interstitial oxygen near the interface of SiO$_2$ on Si$_3$N$_4$, 2.9 Å into the amorphous Si3N4 from interface 1, bonded to 2 Si at charge +1, bonded to 2 Si at charge -2 | TASK (remark: one site in one model; shallow levels aren't counted; includes a wider rearrangement of the stack) | stable charge with the Fermi level at the VBM of amorphous Si3N4 0.00 e | stable charge with the Fermi level at the CBM of amorphous Si3N4 -2 e